First-principles data

## Sn2Si2CGe3 [Pmm2, no. 25]
HSE06 results
density of states within about 0.2 eV of the Fermi level: 0.064 states/eV per atom